First-principles data

According to r²SCAN, zinc-blende barium monosulfide has a polycrystalline longitudinal sound velocity of 3.238 km/s, a transverse acoustic velocity v<sub>T</sub> in polycrystalline form of 1.061 km/s and a θ<sub>D</sub>^el of 102.2 K.
According to r²SCAN, a substitutional In impurity at the Ag site (In<sub>Ag</sub>) (4-fold site) in Sr<sub>2</sub>Ag<sub>3</sub>ZnAl<sub>4</sub> intermetallic (C222, #21) (substitution level 1/9) has an electronic DOS in a window of about ±0.4 eV centered on the Fermi energy of 0.421 states/eV per atom.
At the TASK level, a (1 0 0) slab of AcHO<sub>2</sub> (P2<sub>1</sub>/m, #11) (film 8.7 angstroms in thickness) (remark: doubtful: the result may have an error that comes from the set-up or the analysis) shows a calculated direct band gap of 4.489 eV.
According to PET-OMat-S (machine-learned potential), a substitutional Pb impurity at the In site (Pb<sub>In</sub>) (site 4 of 5) in In<sub>5</sub>GaTe<sub>4</sub>Se<sub>2</sub> (P3m1, #156) (substitution level 1/15) has a substitutional energy of 0.01 eV.